{"formula": "La6P2SeS3", "sg": "C2", "xc": "BEEF-vdW", "remark": "doubtful: it includes the strain energy of another functional's geometry", "ΔEf [eV atom⁻¹]": -2.03}
{"formula": "Na2PtO2", "sg": "P-3m1", "xc": "r2SCAN", "ΔEf [eV atom⁻¹]": -0.68}
{"formula": "Rh2NiZn4", "sg": "I4/mmm", "xc": "optB86b-vdW", "ΔEf [eV atom⁻¹]": -0.30}
{"formula": "CaSb2", "sg": "P2_1/m", "xc": "AM05", "remark": "doubtful: it includes the strain energy of another functional's geometry", "ΔEf [eV atom⁻¹]": -0.64}
{"formula": "O6PbTiZn2", "sg": "R3", "xc": "SevenNet-l3i5+D3(BJ) (machine-learned potential)", "ΔEf [eV atom⁻¹]": -1.73}
{"formula": "Sn2SiSe6", "sg": "R-3", "xc": "SevenNet-l3i5 (machine-learned potential)", "remark": "doubtful: it includes the strain energy of another functional's geometry", "ΔEf [eV atom⁻¹]": -0.30}
{"formula": "n = 2 Ruddlesden–Popper Ba3Hf2S7", "xc": "optB88-vdW", "ΔEf [eV atom⁻¹]": -2.23}
{"formula": "BaPtSiSr", "sg": "R3m", "xc": "SCAN", "ΔEf [eV atom⁻¹]": -0.82}